DFT (PBEsol) run on Al7 Ga1 N8 (No. 65) finished: crystallographic density Dx = 4.567 g/cc, mean distance to the closest neighbouring atom = 2.017 Å, lattice parameter a = 5.754 Å, b = 8.139 Å, c-axis lattice parameter = 5.755 Å, avg. NN distance at the Ga site (6 neighbors) = 2.068 Å
DFT (PBE) run on S10 Ta3 V1 (No. 25) finished: crystallographic density Dx = 4.904 g/cc, mean distance to the closest neighbouring atom = 2.318 Å, lattice parameter a = 4.618 Å, b = 8.867 Å, c-axis lattice parameter = 7.562 Å, average distance from the S site to its first coordination shell = 2.384 Å
DFT (PBEsol) run on N2 Re3 S3 (No. 189) finished: crystallographic density Dx = 11.38 g/cc, mean distance to the closest neighbouring atom = 2.238 Å, lattice parameter a = 6.565 Å, c-axis lattice parameter = 2.669 Å, avg. NN distance at the N site (14 neighbors) = 2.632 Å
DFT (PBE) run on molybdenum monoarsenide (MoAs) (No. 194) finished: crystallographic density Dx = 8.670 g/cc, mean distance to the closest neighbouring atom = 2.565 Å, lattice parameter a = 3.346 Å, c-axis lattice parameter = 6.749 Å, avg. NN distance at the As site (6 neighbors) = 2.565 Å